compound  space group  system  method  remark  result
PdNi  #156  -  HISS  doubtful: the run may have ended in a false, metastable or unconverged electronic or spin state  density of states N(E) averaged over approximately EF ± 0.2 eV 0.245 states/eV per atom; spin polarisation of the electronic states near the Fermi level -20.22 %; maximum local spin moment 1.260 Bohr magnetons
Zr5Mo  #123  (110) surface, 4.7-Å-thick slab  PBEsol  -  density of states N(E) averaged over approximately EF ± 0.2 eV 1.207 states/eV per atom